Simulation summary

Pd2ZrIn (Fm-3m), gap: HSE06
functional: Meep, on r2SCAN
mask's difference in best focus between two pitches: 11.7 nm
contrast of the mask's dense lines: 92.2 %

Zr3In (Pm-3m), gap: HSE06
functional: Meep, on r2SCAN+rVV10
mask's difference in best focus between two pitches: 5.3 nm
contrast of the mask's dense lines: 97.1 %

Sr2RhO3 (Immm), gap: HSE06
functional: an index that was given by hand
remark: with an index that was given by hand
mask's difference in best focus between two pitches: 21.0 nm
thickness for an optical density of 3 at 193 nm: 219 nm
contrast of the mask's dense lines: 100 %
film's refractive index n at 193 nm: 2.55
film's extinction coefficient k at 193 nm: 0.47

ZrFe6Ge6 (P6/mmm), gap: HSE06
functional: Meep, on r2SCAN
mask's difference in best focus between two pitches: 7.5 nm
contrast of the mask's dense lines: 92.7 %

VWMnCo9 (R3m), gap: HSE06
functional: an index that was given by hand
remark: with an index that was given by hand
mask's difference in best focus between two pitches: 10.2 nm
thickness for an optical density of 3 at 193 nm: 79 nm
contrast of the mask's dense lines: 96.0 %
film's refractive index n at 193 nm: 1.24
film's extinction coefficient k at 193 nm: 1.40

Zr2ZnN (Cmcm), gap: HSE06
functional: Meep, on r2SCAN
mask's difference in best focus between two pitches: 5.6 nm
contrast of the mask's dense lines: 95.8 %

Ag3Au5 (Cmmm), gap: HSE06
functional: Meep, on r2SCAN
mask's difference in best focus between two pitches: 8.0 nm
contrast of the mask's dense lines: 97.7 %

half-Heusler YPtBi, gap: HSE06
functional: Meep, on r2SCAN
mask's difference in best focus between two pitches: 8.4 nm
contrast of the mask's dense lines: 92.8 %

Sc6ZnTe2 (P-62m), gap: HSE06
functional: Meep, on r2SCAN
mask's difference in best focus between two pitches: 6.8 nm
contrast of the mask's dense lines: 96.0 %

BaLa5Bi6 (C2/m), gap: HSE06
functional: an index that was given by hand
remark: with an index that was given by hand
mask's difference in best focus between two pitches: 14.5 nm
thickness for an optical density of 3 at 193 nm: 50 nm
contrast of the mask's dense lines: 92.3 %
film's refractive index n at 193 nm: 0.90
film's extinction coefficient k at 193 nm: 2.28

RuSbO4 (I4_1md), gap: own
functional: Meep, on r2SCAN
mask's difference in best focus between two pitches: 11.8 nm
contrast of the mask's dense lines: 99.9 %